aluminum nitride, Cl incorporated on the N sublattice, spin-polarized, total moment 1 μB at charge state +1 and 0 μB at charge state 0, not the lowest-energy structure but a metastable one at charge state 0 by DD-r2SCAN (remark: such values missed their lab check) → reorganisation energy λ for q = +1, starting at the q = 0 equilibrium geometry 1.23 eV, Huang–Rhys S of the final charge state +1 after a vertical transition at the geometry of charge state 0 19, accepting-mode phonon energy ħΩ for charge state +1, along the +1/0 configuration coordinate 61 meV, reorganisation energy λ for q = 0, starting at the q = +1 equilibrium geometry 1.00 eV, Huang–Rhys S of the final charge state 0 after a vertical transition at the geometry of charge state +1 14, accepting-mode phonon energy ħΩ for charge state 0, along the +1/0 configuration coordinate 63 meV